Crystal	Theory	Valence band lineup (film measured from the substrate) [eV]	Conduction band lineup (film measured from the substrate) [eV]
P6$_3$/mmc BN(0001)/Pm-3m CsAu(110) stack	r2SCAN+rVV10 with HSE06 band edges	-3.13	1.32
Fm-3m Rb$_2$Te(111)/P6$_3$/mmc MoSe$_2$(0001) stack	r2SCAN+rVV10 with HSE06 band edges	0.947	2.07
Pmn2$_1$ Cu$_2$CdGeS$_4$(110)/Pnnm RuAs$_2$(010) stack	r2SCAN+rVV10 with HSE06 band edges	-0.0533	0.646
Pm-3m SrTiO3(100) on Fm-3m LiF(100)	r2SCAN+rVV10 with HSE06 band edges	2.74	-5.77